First-principles data

clean Al(111), ordered monolayer of the thiol C10H5F17S (R-SH → RS* + ½ H2, R = 1H,1H,2H,2H-perfluorodecyl), 2.9 molecules per nm², 1 per cell; BEEF-vdW on rev-vdW-DF2 geometries (remark: not checked against measurements); work function of the uncoated surface 4.26 eV
clean Ag(111), ordered monolayer of the thiol C6HF5S (R-SH → RS* + ½ H2, R = pentafluorophenyl), 3.47 molecules per nm², 2 per cell; r²SCAN+rVV10 on rev-vdW-DF2 geometries (remark: not checked against measurements); work function of the uncoated surface 4.53 eV
clean Ta(110), ordered monolayer of the carboxylic acid C12H24O2 (R-COOH → RCOO* + ½ H2, R = undecyl), 5.21 molecules per nm², 2 per cell; rev-vdW-DF2 (remark: not checked against measurements); work function of the uncoated surface 5.02 eV
bare CoSi2(111), ending in a Si-Co-Si trilayer, ordered monolayer of the carboxylic acid C13H26O2 (R-COOH → RCOO* + ½ H2, R = dodecyl), 3.28 molecules per nm², 2 per cell; optB88-vdW on rev-vdW-DF2 geometries (remark: not checked against measurements; noisy by about 0.05 eV); work function of the uncoated surface 5.32 eV